Q: What does r2SCAN give for Mn₃Cr₃S₈ (R3̄m, #166)?
A: The electrons per atom (filled shells, Mn 3d) is 5.3, the band centre from the Fermi level (filled shells, Mn 3d) is -3.47 eV, the electrons per atom (filled shells, Cr 3d) is 4.7, the band centre from the Fermi level (filled shells, Cr 3d) is -2.85 eV, the electrons per atom (filled shells, S 3p) is 4.8 and the band centre from the Fermi level (filled shells, S 3p) is -3.75 eV.